Formula & Space group & Case & Functional & Remark & Substitution energy [eV] \\
\hline
Sc2S2Se & Immm & Y_Sc, site fraction 1/18 & r²SCAN & - & -0.39 \\
silicon(IV) oxide (SiO2) & I-42d & Au_Si, site fraction 1/16 & revTPSS & doubtful: it includes the strain energy of another functional's geometry & 12.22 \\